| formula | case | method | remark | E_B(Ga 2p) − ⟨E_B(Ga 2p, defect-free film)⟩ [eV] |
|---|---|---|---|---|
| amorphous InGaZnO4 (cooled at 3 K/ps) | Ga atom (neighbours O at 1.80, 1.84 and 1.93 Å; H at 1.65 Å; nearest metal Zn at 3.05 Å; 1.65 Å from the defect) at an O vacancy holding one H (charge +1; as H on metal; the missing O was bonded to 1 In, 1 Ga and 2 Zn; nearest metals Ga at 1.9 Å, Zn at 2.1 Å, Zn at 2.5 Å, In at 2.6 Å and Ga at 3.5 Å) | r²SCAN ΔSCF | not checked against measurements; a learned potential made the glass; without the cell's charged background, about 0.2 eV higher per unit of positive charge | -0.04 |